Simulation summary

According to r2SCAN+rVV10, a freestanding AlN thin film with (0001) orientation and 10 cation layers derived from the wurtzite structure (P63mc) (2×2 cell, with 1 × (N³⁻ added on the positive face and N³⁻ taken off on the negative face) per 33 Å² cell) (remark: not checked against measurements) has a surface stress along the 6.20 Å cell edge (tensile positive) of -0.84 N/m, a surface stress perpendicular to the 6.20 Å cell edge (tensile positive) of -0.84 N/m and an unsigned shear surface stress along the cell's 6.20 Å side of 0.00 N/m.